Simulation summary

NbGa [Cmcm]
functional: MACE-MPA-0 (machine-learned potential)
remark: without LO-TO splitting
maximum zone-center phonon frequency (no LO-TO splitting): 244 cm⁻¹